Calculated properties

[DD-PBE0 on HSE06 geometries] Si, Tc substitutional (TcSi), charge 0, spin 1/2, about D2d symmetry, nucleus: Tc with 4 Si at 2.37 Å, part of the defect and with the most spin (remark: transition-metal guests' couplings missed their lab check; the orbital term is left out, and may be large): isotropic ⁹⁹Tc hyperfine coupling a = -125 MHz, axial ⁹⁹Tc hyperfine coupling b (A∥ = a + 2b) = 87.3 MHz